An In atom (bonded to 4 O; to 6 O without the defect; 2.71 Å from the defect) at an O vacancy holding one H (charge -1; as H on metal; the missing O was bonded to 4 In; nearest metals In at 1.6 Å, In at 2.0 Å, In at 2.3 Å, In at 2.7 Å and In at 3.8 Å) in a-InGaZnO (In:Ga:Zn = 4:1:1) was studied in r²SCAN (remark: such values missed their lab check, which had only other elements; a learned potential made the glass; it may ionize in a larger cell; metals trap two of the electrons, and in HSE06 such forms are almost never as stable as charge +1), where its quadrupole coupling C_Q of ¹¹⁵In equals -165 MHz and its field-gradient asymmetry η equals 0.81.

An In atom (bonded to 7 O; 3.99 Å from the defect) at interstitial H (charge -1; as H on metal; nearest metals In at 1.8 Å, In at 1.8 Å, Ga at 3.0 Å, Ga at 3.1 Å and In at 3.3 Å) in indium gallium oxide (amorphous, 2 In per 1 Ga) was studied in LAK on r²SCAN geometries (remark: such values missed their lab check, which had only other elements; a learned potential made the glass; usually not the lowest form at this charge), where its quadrupole coupling C_Q of ¹¹⁵In equals -144 MHz.